Calculated properties

a mean-field microkinetic model on optB88-vdW//rev-vdW-DF2 (worse than guessing on published processes) predicts that thermal ALD of NiAl on Al/Ni-terminated NiAl(110) from Ni(EtCp)2, then AlI3, then H2 (doses: 10 Pa for 2 s then 100 Pa for 10 s then 100 Pa for 10 s, with 5 s purges) (remark: this model missed its lab check; growth from the precursor alone may be false; the model has no sink for the precursor's carbon, so any that stays limits growth; unlimited, CVD-like growth from an endless supply of gas, off the film's composition, with solid C favoured; the precursor alone deposits more if its residues can form a compound) has a net Al growth per cycle (400 °C) of 20 atoms/nm² and a net Ni growth per cycle (400 °C) of 47 atoms/nm². r2SCAN ΔSCF predicts that an O atom (neighbours Ga at 1.92 Å (which has 4 O), In at 2.11 Å (5 O), In at 2.25 Å (6 O), In at 2.45 Å (5 O)) in In-Ga-Zn oxide (amorphous, 2:1:1 metal atomic ratio) (non-defective cell, melt-quench realization 3) (remark: not checked against measurements; a learned potential made the glass) has a core-level O 1s binding-energy shift (relative to its element's mean in the defect-free film) of 0.48 eV. CCSD(T)//ωB97X-D3(BJ) gives the gas-phase dissociative electron attachment e⁻ + CCl2Br → CCl2 + Br⁻ (remark: not checked against measurements) a thermochemical threshold energy at 0 K of -1.14 eV. r²SCAN predicts that tellurium volume diffusion in crystalline fcc silver (remark: this method missed its lab check) has a migration barrier of the pair of substitutional Te and a vacancy on Ag sites of 0.67 eV. rev-vdW-DF2//r2SCAN+rVV10 predicts that the etch step CF4(g) → CF3 (on 1 Ge) + F (on 1 Ge) (CF4 breaking its C-F bond) on clean Ge(100) surface in the p(2×2) buckled-dimer reconstruction (1.28 nm² supercell) (remark: not checked against measurements) has an adsorption energy before reaction (negative if bound) of -0.15 eV and a reaction energy (from the separated reactants to the product) of -1.23 eV. r2SCAN+rVV10 predicts that the reaction O-H* + Ru(EtCp)2 → O-Ru(EtCp)* + EtCpH (Ru(EtCp)2 = bis(ethylcyclopentadienyl)ruthenium) at a full inhibitor layer of acetylacetone (enol) (bound by Hacac + OH* → C5H7O2* + H2O; 2.8 per nm²), less one molecule per cell, on wurtzite CoO(0001) with 5.7 bridging OH per nm² (a model of cobalt's native oxide) (1.40 nm² cell) (remark: an unconfirmed saddle; other bonds change too) has a reacting H-C distance at the transition state of 1.26 Å, a reacting Ru-O distance at the transition state of 2.33 Å, a reacting O-H distance at the transition state of 1.38 Å, a reacting Ru-C distance at the transition state (shortest of 5) of 2.35 Å and a reacting Ru-C distance at the transition state (longest of 5) of 3.64 Å. DD-r2SCAN gives a fluorine interstitial defect paired with a hydrogen interstitial defect in monoclinic HfO2 (net magnetization 1 μB (q = +1), 0 μB (q = 0)) a transition level above valence band (+1/0) of 1.43 eV and a transition level below conduction band (+1/0) of 5.15 eV. r²SCAN predicts that slip by 1/6[11-2] on (111) in ZnS [F-43m] (glide set, n = 10×10²⁰ cm⁻³) (remark: not checked against measurements) has a unstable stacking fault energy (relaxed only along the normal) of 758 mJ/m², a fraction of the slip at the energy's maximum (relaxed only along the normal) of 0.5, a greatest restoring stress (relaxed only along the normal) of 11.58 GPa and a fault energy after the whole slip (relaxed only along the normal) of 22.1 mJ/m². r2SCAN+rVV10 predicts that acetone adsorbed on α-cristobalite SiO2(101) with 4.9 single silanols per nm² (intact molecule, surface coverage 0.61 nm^-2) (remark: this method missed its lab check) has an adsorption energy (negative if bound) of -0.85 eV. RPBE predicts that GeH4 adsorbed on bare Co(0001) (coverage 1.19 per nm², reacted: split into GeH (on Co) and 3 × H (on Co), 3 Ge-H bonds opened) (remark: the same calculation in r2SCAN+rVV10 missed its lab check) has a reactive adsorption energy from the gas (negative if exothermic) of -1.91 eV. LC-ωPBE-D3(BJ)/SMD//B3LYP-D4 predicts that the aqueous cleavage of the Si-N bond of Si(OSi(OH)3)(OH)2-NHSiH3 (a cluster model of nitride with silica on it) by water (competing associative path, not the lowest found, 3 extra explicit waters, pure water) (remark: this method missed its lab check; ωB97M-V's Si-N barriers are far below those from measured etch rates) has a Gibbs energy barrier at 25 °C (largest rise from the reactants or any minimum reached first) of 81.8 kJ/mol. BEEF-vdW on rescaled rev-vdW-DF2 geometries predicts that subsurface B interstitial at the Si-terminated C54 TiSi2(111) surface (axes a < b < c, 1.5 B atoms/nm², most stable site 2.15 to 4.3 Å deep) (remark: the same calculation in rev-vdW-DF2 missed its lab check on pure metals; the clean surface is partly reconstructed) has an absorption energy (B taken from gaseous BH3 minus 3/2 H2, negative if exothermic) of -0.03 eV and an energy relative to B on the surface of 0.47 eV. binary-encounter-Bethe (BEB) theory on Hartree-Fock orbitals with an ωB97M-V threshold predicts that gaseous InMe2(CF3) (name: dimethyl(trifluoromethyl)indium) (remark: not checked against measurements) has a total electron-impact ionization cross section at 70 eV of 13.3 Å², a total electron-impact ionization cross section at 100 eV of 13.6 Å², a total electron-impact ionization cross section at 200 eV of 11.8 Å², a total electron-impact ionization cross section at 500 eV of 7.48 Å² and a total electron-impact ionization cross section at 1000 eV of 4.70 Å². PBEsol predicts that Cu on Mo's site at the 1/2⟨111⟩ screw dislocation in Mo [Im-3m] (slip vector 1/2⟨111⟩, line sense along ⟨111⟩, one defect per 8.1 Å of dislocation length) (remark: the same calculation in r2SCAN missed its lab check in other metals) has a binding energy to the dislocation (positive if they attract) of 0.76 eV. r²SCAN gives an In atom (bonded to 4 O and 1 H; to 5 O without the defect; 1.87 Å from the defect) at an O vacancy holding one H (charge +1; as H on metal; the missing O was bonded to 2 In and 2 Zn; nearest metals Zn at 1.9 Å, In at 2.0 Å, In at 2.4 Å, Zn at 2.5 Å and Zn at 3.8 Å) in amorphous InGaZnO4 (remark: not checked against measurements; a learned potential made the glass; without the cell's charged background, about 0.2 eV higher per unit of positive charge; with the core hole its sign may differ) an initial-state In 1s binding-energy shift (relative to its element's mean in the defect-free film) of 0.54 eV and an initial-state In 1s binding-energy shift (relative to the same atom without the defect) of 0.47 eV. HSE06 gives Gd- and Nb-codoped o-ZrO2 (Pca2₁), Gd at 6.25% and Nb at 6.25% of the cation sublattice (zero external stress, random alloy modelled by one Zr28Gd2Nb2O64 SQS) (remark: not checked against measurements) a Hill bulk modulus of 194 GPa and a Hill shear modulus of 102 GPa.